Calculated properties

formula; symmetry; system; method; remark; result; experiment
Ga3AlP2Sb2; P3m1; -; optPBE-vdW; -; D(E) averaged from about 0.2 eV below to about 0.2 eV above EF 0.053 states/eV per atom; -
GeSiTa2Zr2; No. 99; -; r²SCAN; -; D(E) averaged from about 0.2 eV below to about 0.2 eV above EF 0.629 states/eV per atom; -
ordered Ta0.5Nb0.5Co3; No. 225; +3% biaxial strain in the (110) plane, other dimensions held; GGA-PBEsol; -; "D(E) averaged from about 0.2 eV below to about 0.2 eV above EF 1.109 states/eV per atom; elastic strain energy 38.76 meV/atom; average of the two in-plane principal stresses (tension taken as positive) 16.55 GPa"; -
Pd4Ru2Sc3Zr3; No. 139; +1.6% biaxial strain in the (110) plane; rVV10; doubtful; elastic strain energy 6.319 meV/atom; -
GaInNiZr6; No. 174; -; LDA; doubtful: it includes the strain energy of another functional's geometry; formation energy per atom -0.35 eV atom⁻¹; -
FrInO2; No. 122; -; r²SCAN; without LO-TO splitting; highest Γ-point phonon frequency 687 cm^-1; -
CrB-type ZrAl; Cmcm; -; LDA; -; calculated band gap Eg 0.00 eV; band gap 0 eV (metallic, no gap)
PtTe2 (platinum ditelluride); No. 164; -0.8% biaxial strain in the (0001) plane; rev-vdW-DF2; -; lowest zone-center optical phonon frequency (negative if imaginary) 109.0 cm^-1; -
CGe9; No. 160; on the lattice of Si9C; r²SCAN; without LO-TO splitting; highest Γ-point phonon frequency 700 cm^-1; -
As2HfTi2Zr; No. 107; at 2.5 GPa; GGA-PBEsol; -; average volume per atom 16.7 A^3/atom; -
NbPtGa; F-43m; +1% uniaxial strain along [001]; LDA; -; average volume per atom 17.6 A^3/atom; -
ordered Mg0.2Zn0.8S; No. 160; -; LDA; -; formation energy per atom -0.95 eV atom⁻¹; -